Simulation summary

Task: estimate the Stillinger-Weber (force field) result for a sheet of WSSe (+1.2% biaxial strain in its plane) (remark: without LO-TO splitting).
Answer: highest phonon wavenumber at q = 0 (without LO–TO splitting) 483 cm⁻¹